DFT results

Crystal & Symmetry & Method & Result \\
\hline
W$_2$MoN$_2$ & R-3m & the learned potential PET-MAD, at its own relaxed structure and not DFT's & mean atomic volume of the MLFF-optimized structure 11.25 Å3/atom; ML-potential energy of formation for structures optimised with the same potential -0.367 eV per atom; MLIP energy above competing phases (MLIP-relaxed structures) 28 meV/atom \\
Na$_2$ZnS$_2$ & Ibam & PBE & rigidity modulus 13.4 GPa; tensile modulus 35 GPa \\